Crystal  Case  Method  Remark  M_tot (spin) for charge state -1 [Bohr magnetons]  Nearest-neighbor distance of the O atom, to C, charge state -1 [Å]  Intrinsic atomic orbital (IAO) partial charge of O in charge state -1 [e]  Highest Hirshfeld atomic spin density, on C, q = -1 [Bohr magnetons]
interstitial O near the interface of SiO2 on the polar faces of 4H-SiC  2.2 Å into the 4H-SiC from interface 2, the C face, (000-1), of 4H-SiC against SiO2, bonded to 3 Si at charge +2, bonded to 1 C + 2 Si at charge -2  DFT-HSE06  one site in one model; involves a charge that breaks a bond of the interface's own  1  1.399  -0.69  0.58